Computed values

[harmonic transition-state theory on optB88-vdW//rev-vdW-DF2] RhCl(CO)2* → Rh(CO)2* + Cl* step on RhSi(011) with Si termination, MnP prototype, axes b < a < c, and 20.2 Rh per nm² preadsorbed, periodic surface cell of 1.58 square nanometres (remark: the same calculation in rev-vdW-DF2 missed its lab check on clean surfaces' barriers; the surface itself rearranges; an adsorbed state may be short-lived; it may split as it lands; may be too fast, as any rise to the separated fragments isn't counted): log10 kf(200 °C) in s⁻¹ = 10.7, log10 kf(300 °C) in s⁻¹ = 10.8, log10 kf(400 °C) in s⁻¹ = 11.0
[DD-r2SCAN] HfZrO4 in Pc, Sc incorporated on the Hf sublattice (Sc_Hf), overall spin moment 1 μB when the defect charge is 0, 0 μB when it is -1 (remark: the same atoms are lower as another defect; the host itself traps this carrier about as well): (0/-) CTL above the VBM = 1.14 eV, (0/-) CTL below the CBM = 5.19 eV
[r2SCAN+rVV10 on rev-vdW-DF2 geometries] (0001) face of bare rhenium, ordered monolayer of the thiol C10H5F17S (R-SH → RS* + ½ H2, R = 1H,1H,2H,2H-perfluorodecyl), molecules packed at 3.05 per nm², 1 to a cell (remark: not checked against measurements): reaction energy per molecule relative to the uncoated surface and gas-phase molecules (negative = favorable) = -3.22 eV, φ (uncoated substrate) = 5.17 eV
[PBEsol on HSE06 geometries] monoclinic HfO2, W–vacancy complex (W_Hf–V_O), charge -1, spin 3/2, on the O site with 3 Hf at a mean 2.08 Å, about C1 symmetry, nucleus: O with 2 Hf at 2.03 to 2.13 Å and 1 W at 2.07 Å, 2.07 Å from the atom with the most spin: Fermi contact hyperfine coupling a_iso of ¹⁷O = 1.80 MHz, ¹⁷O dipolar hyperfine coupling T (A∥ = a_iso + 2T) = 2.16 MHz, ¹⁷O quadrupole coupling constant = -2.17 MHz, site spin magnetisation (Voronoi-cell integration) = 0.132 electrons
[LC-ωPBE-D3(BJ)/SMD//B3LYP-D4] aqueous Ge(OH)-OGeOH + HF reaction (Ge–O cleavage, GeO cluster model), 3 additional explicit H₂O, etchant at 1 mol L⁻¹, associative reaction path (remark: this method missed its lab check): Gibbs energy ΔG of the post-reactive complex relative to the reactants at infinite separation (25 °C) = -25.1 kJ mol⁻¹
[PBEsol] OH-terminated α-Al2O3(0001) with 15.3 bridging OH nm⁻², band of the bend of CH bonded to two C and Ru (mixed with the C-C stretch of CH bonded to two C and Ru; the 2nd highest in wavenumber of 5 such; 2 modes per cell) at the reacting site after the step O-H* + Ru(EtCp)2 → O-Ru(EtCp)* + EtCpH, slab model with a cell area of 1.4 nm² (remark: not checked against measurements; the product may have lower forms): IR intensity per cell with the field normal to the surface = 1.9 km/mol
[r2SCAN+rVV10] α-cristobalite SiO2(101) slab bearing 4.9 single silanols (≡Si-OH) per square nanometer of surface, band of the rock of CH3 bonded to N (the 3rd highest in wavenumber of 4 such; 5 modes per cell) at the reacting site after the step O-SiMe3* + SiH(NMe2)3 → O-SiH(NMe2)2* + SiMe3(NMe2) (earlier: SiMe3(NMe2) binds at O-H and loses NMe2 as HNMe2), slab model with a cell area of 1.6 nm² (remark: such values missed their lab check in r2SCAN+rVV10; the product may have lower forms): min. harmonic freq. in the band = 1089 cm-1, harmonic wavenumber of the highest mode in the band = 1183 cm-1, harmonic wavenumber for polarization perpendicular to the surface = 1132 cm-1, band position (harmonic, electric vector parallel to the surface) = 1139 cm-1
[r2SCAN ΔSCF on r2SCAN+rVV10 geometries] hydroxylated anatase TiO2(001) surface (4.7 terminal OH/nm²), Cl atom (bonded to Si, and to Ti of the surface) of intact adsorbed SiH2Cl2, at a coverage of 0.78/nm² (remark: its lab check passed, but had no case like this; the real surface's full reconstruction is left out; partly dissociated, with a bond stretched by over 18%): Cl 2p3/2 binding energy (referenced to the vacuum level of the adsorbate-free surface, calibrated to one measured line) = 204.16 eV